r2SCAN meta-GGA gives Ge2 Pd1 Pt1 (space group Pmn2₁) a maximum ρλ over the transport axes of 20.5 ×10⁻¹⁶ Ω m².
r2SCAN meta-GGA predicts that Rh3 Ru1 Sc4 (space group I4/mmm) has a maximum ρλ over the transport axes of 17.4 ×10⁻¹⁶ Ω m².